When a Si dangling bond (backed by three Si, a centre of the Pb family) with added SH near the interface of Si4O5N2 on Si(001) (0.9 Å into the Si from interface 1) is calculated with r²SCAN (remark: one site in one model; the site was built around H, so may be tight; a lower structure may be missing; not checked against measurements), the binding energy (positive if bound) relative to a free SH radical (charge 0 before and after) is 1.22 eV, the binding energy (positive if bound) relative to a free SH radical (Fermi level at the VBM of Si) is 1.22 eV, the binding energy (positive if bound) relative to a free SH radical (Fermi level at mid-gap of Si) is 1.22 eV and the binding energy (positive if bound) relative to a free SH radical (Fermi level at the CBM of Si) is 1.22 eV.